Cr at the Σ11 (113)[1-10] symmetric tilt grain boundary in bcc Mo (one solute atom per 0.99 nm²) was studied in r2SCAN (remark: only its sign was checked against measurements), where its Δ(2γ_int) per solute atom in the Rice-Wang model, solute in the as-cleaved position (negative = embrittling) equals 0.11 eV and its change in work of separation per unit area (solute left in its as-cleaved position) equals 0.02 J/m^2.
the C54 TiSi₂(001)/TiN(111) (Ti-terminated) coincidence interface with Co at a substitutional Si site (one solute atom per 1.38 nm², matched at 7:19 surface cells, rotated by 4.2°, TiN strained by -3.1% and -3.6%, with a the shortest axis and c the longest) was studied in r2SCAN (remark: this method missed its lab check; an idealized interface, with no sites tried inside the TiN; may depend strongly on the coverage; the host has moments that may be an artifact; the interface was relaxed in a higher electronic state; the conductor would break within itself first), where its free-surface minus interface segregation energy per solute atom (Rice-Wang, negative = embrittling), with the solute on the TiSi₂ fracture surface equals -0.36 eV and its solute effect on work of separation, ΔW_sep per unit area, solute on the TiSi₂ cleavage surface equals -0.04 J/m^2.
Ge at the Σ3 symmetric tilt boundary with (112) boundary plane and [1-10] tilt axis in fcc Ir (areal solute density 1/0.72 nm⁻²) was studied in r2SCAN (remark: only its sign was checked against measurements), where its Rice-Wang embrittlement energy per solute atom, signed negative for embrittlers and positive for cohesion enhancers, solute at its lowest-energy site on either fracture surface equals -2.01 eV and its solute-induced change in work of separation, with the solute at its most stable site on either fracture surface equals -0.44 J/m^2.
aluminum substituted for silicon at the coincidence interface between silicon-terminated CoSi₂(111) and ruthenium (0001) (solute coverage 1 atom per 0.86 nm², 7:13 coincidence cell, 5.2° rotation, Ru strained 2% and 2%) was studied in RPBE (remark: the same calculation in r2SCAN missed its lab check; an idealized interface, with no sites tried inside the Ru; the conductor would break within itself first), where its Rice-Wang change in work of separation per solute atom, solute on the Ru fracture surface (negative if embrittling) equals 1.37 eV.
Al segregant at the coincidence interface between Ir(111) and β-Si₃N₄(0001) (areal solute density 1/1.60 nm⁻², commensurate 25:3 surface cells, θ = 30°, ε(Si₃N₄) = 3.2%, 3.2%) was studied in r2SCAN (remark: this method missed its lab check; an idealized interface, with no sites tried inside the Si3N4; the fracture surfaces are metastable; includes a transfer of charge that parted faces wouldn't have), where its free-surface minus interface segregation energy per solute atom (Rice-Wang, negative = embrittling), with the solute on the Si₃N₄ fracture surface equals 1.09 eV and its solute effect on work of separation, ΔW_sep per unit area, solute on the Si₃N₄ cleavage surface equals 0.11 J/m^2.
interfacial F in the Ru(0001)/N-TiN(111) coincidence interface (N-terminated TiN) (areal solute density 1/1.01 nm⁻², commensurate 16:13 surface cells, θ = 13.9°, ε(TiN) = 0.3%, 0.3%) was studied in RPBE (remark: the same calculation in r2SCAN missed its lab check; an idealized interface, with no sites tried inside the TiN), where its free-surface minus interface segregation energy per solute atom (Rice-Wang, negative = embrittling), with the solute on the TiN fracture surface equals -3.63 eV.
Within PBEsol, nickel at the coincidence-lattice interface between the (110) face of Mo and the (001) face of TiN (areal solute density 1/0.84 nm⁻², commensurate 12:10 surface cells, θ = 26.2°, ε(TiN) = -1.9%, -4.1%) (remark: the same calculation in r2SCAN missed its lab check; an idealized interface, with no sites tried inside the TiN; the fracture surfaces are metastable) is found to have a free-surface minus interface segregation energy per solute atom (Rice-Wang, negative = embrittling), with the solute on the TiN fracture surface of 3.42 eV.
Within PBEsol, N at the Σ17 (530)[001] symmetric tilt boundary in bcc W (areal solute density 1/0.88 nm⁻²) (remark: only its sign in r2SCAN was checked against measurements) is found to have a Rice-Wang embrittlement energy per solute atom, signed negative for embrittlers and positive for cohesion enhancers, solute at its lowest-energy site on either fracture surface of -1.15 eV.